We ran PBEsol on Ba₂MnCo₃Sb₄ (space group C222, orthorhombic) and found that its average nearest-neighbor distance around Mn (CN = 4) is 2.581 angstrom.